Simulation summary

Ge, B_Ge, charge -1, no free-carrier scattering
functional: PBEsol (partly with r2SCAN force constants) + T-matrix and Boltzmann transport
remark: the same calculation in r2SCAN missed its lab check on dopants that give free carriers; from a small supercell, whose images affect the defect strongly; the host's gap nearly or wholly closes in this functional
lattice thermal conductivity at 300 K (1e17 defects/cm³): 49.9 W/(m K)
lattice thermal conductivity at 300 K (1e18 defects/cm³): 49.8 W/(m K)
lattice thermal conductivity at 300 K (1e19 defects/cm³): 48.4 W/(m K)
lattice thermal conductivity at 300 K (1e20 defects/cm³): 40.3 W/(m K)
lattice thermal conductivity at 300 K (1e21 defects/cm³): 22.9 W/(m K)